formula  space group  case  theory  result
In3GaS6  R3  -  PET-OMat-S (machine-learned potential)  bulk modulus 72 GPa
monoclinic Sb₄Se₃Te₃  Pm  nanosheet, 1-layer slab  r2SCAN+D3(BJ)  mean distance to the nearest neighbour 2.837 Å; height between the outermost atoms 7.397 Å; lattice constant a 4.135 Å; lattice constant b 7.173 Å